## Nb2Ir2In (space group P4/mbm)
BEEF-vdW results
volume per atom: 18 Å³/atom

## Al₃N₂As (space group Cmc2₁)
HSE06 results
volume per atom: 13 Å³/atom

## BeHg₃Te₄ (space group P4̄3m)
SevenNet-0 (machine-learned potential) results
E_f: -0.2 eV per atom

## CeSeCl (space group P4/nmm)
GAM results
net magnetic moment μ: 0.3 μB per atom

## PdSe (space group P42/mmc), (101) surface, 9.5 Å film
r2SCAN results
average nearest-neighbor distance ⟨dNN⟩: 2.401 Å
film thickness measured between the outermost atomic centers: 7.728 Å
smallest interatomic separation: 2.360 Å

## perovskite CaHfS₃ (100), 10.4 Å slab
PBEsol results
γ_surf: 0.7 J/m²

## NbS₃-I (space group P1̄), Ag incorporated on the Nb sublattice (site 2 of 2), 1 out of 8
r2SCAN+rVV10 results
a: 5.013 Å
b-axis length: 6.898 Å
cell length c: 9.226 Å
average distance from the dopant site to its 8 nearest neighbors: 2.783 Å
relative change in mean atomic volume: 2.914 %

## Zr5NiSb3 (space group P63/mcm), Co substituting for Ni, 1 in 4
r2SCAN results
density of states within about 0.4 eV of the Fermi energy: 0.636 states/eV per atom

## Sr₂AgB₂S₆ (space group C2/m)
PET-OMAD-S (machine-learned potential) results
highest Γ-point phonon frequency of the simulation cell: 897.6 cm⁻¹

## Nb3Te2 (space group I4/mmm)
LDA (VWN) results
calculated VBM–CBM gap: 0.0 eV

## LiTlZnSe₂ (010) (space group C2/m), 6.2 Å slab
HSE06 results
calculated VBM–CBM gap: 2.5 eV

## Pd₆CuGa₅ (001) (space group P2/m), 6.1 Å slab
HSE12s results
vacuum work function: 4.6 eV

## AmOCl (space group P4/nmm), (101) surface, 13.6 Å film
PBEsol results
max. atomic spin moment ms: 5.367 Bohr magnetons

## Mo3VSe8 (space group Pmm2)
r2SCAN+rVV10 results
a: 3.309 Å
b-axis length: 12.91 Å
cell length c: 5.744 Å

## TaCoNi (100) (space group I4mm), 4.7 Å slab
PBEsol+SOC results
vacuum work function: 4.4 eV

## Cu₂Zn₃ (010) (space group Fdd2), 9.2 Å slab
HSEsol results
remark: doubtful: it includes the strain energy of another functional's geometry
γ_surf: 1.5 J/m²

## BaRh2In5, (010) film, about 8 Å thick (on the ordered crystal's own axes)
HSE06 results
vacuum work function: 3.6 eV

## SrAgCu₂Sb₂ (space group P3̄m1)
PBEsol results
calculated VBM–CBM gap: 0.0 eV

## Mn₂Fe₂Co (space group I4/mmm)
PBEsol+DMFT results
maximum dynamically screened moment of a d shell in the paramagnetic state: 2.083 Bohr magnetons
highest instantaneous on-site magnetic moment of the d electrons: 2.489 Bohr magnetons

## YAlGe (space group I4/mmm), La incorporated on the Y sublattice, 1 out of 10
rev-vdW-DF2 results
remark: doubtful: it includes the strain energy of another functional's geometry
energy of substitution: 0.3 eV

## Zr₄MoIr₃ (space group I4/mmm), Ru incorporated on the Ir sublattice (site 2 of 2), 1 out of 12
r2SCAN+rVV10 results
remark: doubtful: it includes the strain energy of another functional's geometry
energy of substitution: 0.4 eV

## Co₃Pt₅ (110) (space group P4/mmm), 3.8 Å slab
BEEF-vdW results
remark: doubtful: it includes the strain energy of another functional's geometry
γ_surf: 2.0 J/m²

## Sc₅Ru₄In (110) (space group P4/mmm), 4.5 Å slab
r2SCAN+D3(BJ)-ATM results
remark: doubtful
density of states within about 0.2 eV of the Fermi energy: 0.727 states/eV per atom

## ordered In₀.₁₂₅Ga₀.₈₇₅Te₀.₂₅Se₀.₇₅ (space group P3m1)
SCAN+rVV10 results
calculated largest spacing between adjacent energy levels near the Fermi level: 0.200 eV
calculated occupied-unoccupied gap: 0.200 eV

## Au₇AgGa₂Sb₂ (space group I4/mmm), neutral Au vacancy (6-fold site), 24-site supercell
HSE06 results
density of states within about 0.4 eV of the Fermi energy: 0.351 states/eV per atom

## TiSi₂C₃ (space group Cm), Ga incorporated on the Si sublattice (site 1 of 4), 1 out of 16
r2SCAN+D3(BJ) results
total magnetic moment per cell: 1 Bohr magnetons
max. atomic spin moment ms: 0.316 Bohr magnetons

## InSb₂Se₃ (space group P3̄m1), neutral Sb self-interstitial, relative to the pure elements, supercell of 48 atoms
LDA results
remark: doubtful: it includes the strain energy of another functional's geometry
E_form: 1.6 eV

## ordered Hf₀.₅Zr₀.₅V₂ (space group F4̄3m), neutral vanadium vacancy, relative to the pure elements, supercell of 24 atoms
PET-MAD-S 1.6 (machine-learned potential) results
E_form: 2.1 eV

## ZnN₆ (space group P1), C incorporated on the N sublattice (site 5 of 8), 1 out of 24
PBEsol results
remark: doubtful: it relaxed to a cell whose proportions differ from the given one's by over 8%
total magnetic moment per cell: 1 Bohr magnetons
max. atomic spin moment ms: 0.261 Bohr magnetons

## Sc₂Cu₂Bi (101) (space group P4/mbm), 10.0 Å slab
r2SCAN+SOC results
density of states within about 0.2 eV of the Fermi energy: 0.575 states/eV per atom

## HfP₂O₆ClF (space group P3m1)
GW (G0W0 from HSE06) results
calculated VBM–CBM gap: 8.7 eV

## CeCu₂Si₂ (100) (space group I4/mmm), 6.0 Å slab
PET-OMat-S (machine-learned potential) results
γ_surf: 1.5 J/m²